rev-vdW-DF2 run on adsorbed Rh(CO)2 on Rh(100) (remark: this method missed its lab check) finished: formation energy (against Rh(s), CH4(g), H2O(g) and H2(g)) = 2.07 eV